First-principles data

r2SCAN gives neutral P_As in CaFe₂PAs [I4mm, no. 107] (25-atom supercell, elemental reference states) (remark: doubtful: it includes the strain energy of another functional's geometry) an E_f of -0.86 eV. r2SCAN+D3(BJ) predicts that a neutral S vacancy in MoSSe [P-6m2] (24-atom cell, from the pure elements) has an E_f of 3.62 eV.